At the r2SCAN+rVV10 level, the ligand transfer F* + SiCl4 → Cl* + SiFCl3, which hands Cl to a top Al atom (originally bonded to 4 F and 2 O) on amorphous AlOF (1.39 nm² cell) (remark: one site of one small amorphous model; the starting site has a lower form) shows a r(Cl-Al) at the TS, bond formed of 2.42 angstrom, a r(Si-F) at the TS, bond formed of 1.79 angstrom, a r(Si-Cl) at the TS, bond broken of 2.34 angstrom, a r(F-Al) at the TS, bond broken of 3.15 angstrom and a lower bound on the magnitude of the transition-state imaginary frequency of 51 cm⁻¹.